Computed values

According to r2SCAN+rVV10, Br2 adsorbed on Ru(0001) precovered with 1 ML H in fcc hollows (undissociated, 0.99 molecules/nm²) (remark: at best metastable, as a reacted form is lower in r2SCAN+rVV10) has a Bader charge on the adsorbate (net, positive for electron loss) of -0.15 e and an adsorbate-induced work-function shift, Δφ of 0.59 eV.